{"compound": "the gas-phase reaction AlMe2(NHiPr) → AlHMe2 + HN=CMe2", "method": "r2SCAN-D4//PBE0-D3(BJ)", "remark": "not checked against measurements; the saddle lies below the separated products", "one-step activation enthalpy at 298 K [kJ mol⁻¹]": 116.6}